Simulation summary

DFT (r2SCAN) run on Ti solute at the Σ5(310)[001] STGB in bcc Mo, substitutional at a Mo site 2.1 Å from the GB plane, one solute per 0.78 nm² (remark: this method missed its lab check) finished: segregation energy ΔE_seg from a bulk Mo substitutional site (negative if bound) = 0.24 eV